Simulation summary

Compound	Theory	Separation work [J/m²]	Closest atomic contact across the interface [Å]	Interface dipole Δ [eV]
MgS (100) (Fm-3m) on an Ag2BaS2 (0001) (P-3m1) substrate	r2SCAN+rVV10	0.729	2.60	-0.313